Computed values

compound, symmetry, system, theory, remark, result
Pt5Ag3 intermetallic, Cm, "neutral V_Pt (site 3 of 3), 32-atom simulation cell, Pt-rich chemical potentials", HSE06, doubtful: it includes the strain energy of another functional's geometry, formation energy E_f 1.5 eV
ordered RuGe0.2Si0.8(110) surface, P4/mmm, 8.3 Å thick, HSE06, -, DOS near E_F (about ±0.2 eV) 0.226 states/eV per atom
YRhZn, -, "(10-10) film, about 12 Å thick (on the ordered crystal's own axes), with Pd for the outermost Rh", HISS+SOC, -, calculated band gap 0.0 eV
ScCr5 intermetallic, C2/m, -, r²SCAN, -, avg. distance from Cr to its 12 NNs 2.642 Å
MnGeO3, Cmcm, "neutral Mn vacancy, 30-atom cell", r2SCAN-L, not the ground state, cell spin magnetic moment 23 μ_B; largest local spin magnetic moment μ_spin 4.335 μ_B
hafnium zirconium cobalt silicide (Hf3Zr3Co4Si6), Amm2, "Au_Co (site 2 of 2), sublattice concentration 1/12", r2SCAN-L, doubtful: it includes the strain energy of another functional's geometry, substitution energy 1.2 eV
K2Pd3Te4, Fmmm, "(001) surface, 13.5 Å film", LDA, -, calculated band gap 0.5 eV
bismuth indium telluride (Bi3InTe6), Cmc21, "neutral H_i, pure-element reservoirs, 40-atom supercell", LDA, doubtful: it includes the strain energy of another functional's geometry, formation energy E_f 0.1 eV
rubidium nickel hydride (Rb2NiH4), I4/mmm, "(100) surface plane, 14.6 Å thick", GAM, -, ionisation energy 3.2 eV
magnesium platinum gallium silicide (Mg4Pt2GaSi), P-6m2, -, MACE-MPA-0 (machine-learned potential), -, E_form -0.6 eV per atom
yttrium scandium indium nitride (YSc3In2N6), C2, "Si_N (site 1 of 3), sublattice concentration 1/18", r²SCAN, -, substitution energy 5.8 eV
ordered Sn0.25Ge0.75Te, R3m, "neutral Ge_Sn, calculated in a cell of 32 atoms", r2SCANh, -, calculated maximum gap around the Fermi energy 0.648 eV; calculated HOMO-LUMO energy gap ΔE_HL 0.648 eV
manganese aluminum silicide (Mn4Al13Si4), I-4m2, "Fe_Mn, sublattice concentration 1/8", HSE03, -, DOS near E_F (about ±0.4 eV) 0.350 states/eV per atom; spin polarisation in the vicinity of the Fermi level 4.59 %; cell spin magnetic moment 19.4 μ_B; largest local spin magnetic moment μ_spin 3.077 μ_B
KAsF6(11-20) surface, R-3m, 7.5 Å thick, HSE06, -, calculated band gap 8.4 eV
CuBS2, I-42d, "Ni_Cu, sublattice concentration 1/8", HSE06, doubtful: it includes the strain energy of another functional's geometry, substitution energy -0.3 eV
Cs2Pb2STe2(010) surface, C2/m, 13.1 Å thick, HSE06, -, mean nearest-neighbor separation 2.995 Å; slab thickness d between the centres of the outermost atoms 11.03 Å; min. internuclear distance 2.601 Å
zirconium iridium phosphide (ZrIrP), Pnma, "(100) surface plane, 13.0 Å thick", r2SCAN+SOC, doubtful: it includes the strain energy of another functional's geometry, surface energy 2.5 J/m²
HfMn4As2, P42/mnm, "(100) surface, 10.4 Å film", PBEsol+DMFT, -, maximum PM-phase persistent d-shell moment 3.549 μ_B; largest instantaneous d-shell magnetic moment 3.707 μ_B
barium aluminum titanium oxide (BaAl2Ti2O8), P-3, "(10-11) surface plane, 8.2 Å thick", PBEsol, -, calculated band gap 4.2 eV
MgTaRh2 intermetallic, P4/mmm, "(110) surface plane, 10.7 Å thick", PBEsol+SOC, -, surface energy 2.0 J/m²
La2OSe2(110) surface, Cmc21, 8.0 Å thick, HSE06, -, calculated lowest direct bandgap 3.076 eV
Ba2MgBi2 intermetallic, Cmc21, "(110) surface plane, 4.8 Å thick", LDA, -, ionisation energy 2.9 eV
wurtzite MgS(11-20) surface, P63mc, 18.1 Å thick, HSEsol, -, ionisation energy 7.2 eV
P2S7, P-1, "Sb_S (site 3 of 7), sublattice concentration 1/28", HSE06+D3, -, calculated maximum gap around the Fermi energy 1.699 eV; calculated HOMO-LUMO energy gap ΔE_HL 1.699 eV; cell spin magnetic moment 1 μ_B; largest local spin magnetic moment μ_spin 0.558 μ_B
Zr4CoGa, P4/mcc, "neutral Zr-on-Ga antisite, 24-atom cell", HSE06, -, DOS near E_F (about ±0.4 eV) 0.904 states/eV per atom
BaCuP2O7, P-1, "neutral V_O (site 4 of 7), pure-element reservoirs, 44-atom supercell", r2SCAN+D3(BJ), doubtful: it includes the strain energy of another functional's geometry, formation energy E_f 4.4 eV
Ba3CuIn intermetallic, C2/m, -, r²SCAN, -, min. internuclear distance 2.434 Å
La2Cu3Pd3Al intermetallic, P1, -, PBEsol, -, mean atomic volume 18 Å³/atom
Mo4C3, R3m, -, PBEsol, "doubtful: the average over energy may be far from the value at the Fermi level itself, and can even change the other way", DOS near E_F (about ±0.4 eV) 0.556 states/eV per atom
Zr2Sn3S3Se7, P1, -, B1WC, doubtful, calculated maximum gap around the Fermi energy 0.701 eV; calculated HOMO-LUMO energy gap ΔE_HL 0.701 eV
Hg4Zn2Se3Te3, P3m1, "Cu_Zn (next to 4 Se), sublattice concentration 1/6", r²SCAN, -, substitution energy 1.5 eV
ordered Hf1.5Zr0.5Pd(110) surface, P4mm, 4.6 Å thick, SCAN+rVV10, doubtful: it includes the strain energy of another functional's geometry, surface energy 2.0 J/m²